First-principles data

r2SCAN+D3(BJ) run on NbRhSe2Te2 (Pm, monoclinic), sheet, 2 layers (remark: doubtful) finished: WF = 5.12 eV
HSEsol+SOC run on Rh2TaMg (P4/mmm, tetragonal), (110) slab, 10.7 Å film finished: WF = 4.59 eV
PBEsol run on Ca2Sr3Ba4 (C2/m, monoclinic), (100) slab, 9.0 Å film finished: WF = 2.33 eV
r2SCAN run on Rh3Cr (P-6m2, hexagonal), (11-20) slab, 8.0 Å film finished: WF = 4.44 eV
PBEsol run on RuZn3, (100) film, about 7 Å thick, with Ag for the outermost Zn finished: WF = 4.59 eV
LDA run on In2Au6Pd (C2/m, monoclinic), (100) slab, 8.9 Å film finished: WF = 4.78 eV
HSE06 run on Ni3Fe (P4/nmm), (100) surface, 6.1 Å film finished: WF = 4.09 eV
r2SCAN run on ZrHf3Mg3 (P63/m, hexagonal), (0001) slab, 7.4 Å film finished: WF = 4.01 eV
SOGGA run on Ti2Pt3Zn (C2/m), (100) surface, 12.3 Å film (remark: doubtful) finished: WF = 4.14 eV
HSE06 run on MgLaAgIn (F-43m), (110) surface, 10.3 Å film finished: WF = 3.55 eV
PBEsol run on GaPdBa, (110) film, about 10 Å thick (on the ordered crystal's own axes), with Ca for the outermost Ba finished: WF = 2.77 eV
PBEsol run on HgAs2 (P-3m1, trigonal), (10-11) slab, 13.9 Å film finished: WF = 4.58 eV
PBEsol run on Al5Ir4Ti (P4/mmm, tetragonal), (110) slab, 8.3 Å film finished: WF = 4.88 eV
r2SCAN run on Sc2IrCoGa4 (Amm2), (010) surface, 4.1 Å film finished: WF = 4.29 eV
PBEsol run on La6GeTe3S2 (C2/m, monoclinic), (010) slab, 6.4 Å film finished: WF = 2.63 eV
HSE06 run on AgY2Mg (P4/mmm, tetragonal), (110) slab, 5.2 Å film finished: WF = 3.50 eV
HSE03 run on Mo2Nb2Zr (Cmcm, orthorhombic), (001) slab, 9.3 Å film finished: WF = 4.53 eV
r2SCAN run on Pt2SnTiSe8, substitutional Al impurity at the Pt site (AlPt) (site 1 of 2) in a sheet, 1 in 6 finished: WF = 5.92 eV
HLE17 run on Pt3Ge2Si2 (C2/m, monoclinic), (001) slab, 14.9 Å film finished: WF = 5.40 eV
r2SCAN+SOC run on La2ScZn (P4mm), (110) surface, 7.5 Å film finished: WF = 2.97 eV
r2SCAN+SOC run on PdSr2 (I4/mcm, tetragonal), (101) slab, 12.7 Å film finished: WF = 2.58 eV
PBEsol run on SnCuNi4 (C2/m, monoclinic), (100) slab, 11.5 Å film finished: WF = 4.54 eV
BEEF-vdW run on Sn6Fe4Mg (I-42m, tetragonal), (100) slab, 9.8 Å film finished: WF = 4.39 eV
rMS-RPBEl run on Zr4N5 (C2/m, monoclinic), (001) slab, 6.8 Å film finished: WF = 3.33 eV
r2SCAN run on Ga3La3Ge (Imm2, orthorhombic), (010) slab, 8.8 Å film finished: WF = 3.44 eV
HISS run on SnAg4Se5 (I4/m, tetragonal), (001) slab, 8.2 Å film finished: WF = 5.53 eV
HSE06 run on Sc3YMg3 (P63/m, hexagonal), (0001) slab, 7.8 Å film finished: WF = 3.69 eV
PBEsol+SOC run on AlRuMnTi (F-43m, cubic), (110) slab, 4.2 Å film (remark: doubtful) finished: WF = 4.47 eV
r2SCAN run on InSiTe3, substitutional P impurity at the Si site (PSi) in a sheet, 1 in 6 finished: WF = 4.41 eV
r2SCAN run on IrVNbTi (F-43m, cubic), (110) slab, 8.7 Å film finished: WF = 4.46 eV
mBEEF run on ScZrTe (P4/nmm), (101) surface, 10.9 Å film finished: WF = 3.19 eV
r2SCAN run on Hf2ZrC2N (P3m1), (11-20) surface, 9.8 Å film finished: WF = 3.22 eV